Calculated properties

antifluorite magnesium silicide
functional: r2SCANh
computed minimum direct band gap: 2.91 eV
density ρ: 2.01 g/cm^3
lab value: smallest direct gap = 2.17 eV, density = 1.94 g/cm³ (cubic, 298 K)